Simulation summary

compound; symmetry; theory; remark; energy of mixing from Ta and Fe in the Im-3m structure [meV/atom]
FeTa3; No. 225; r2SCAN; doubtful; 150.4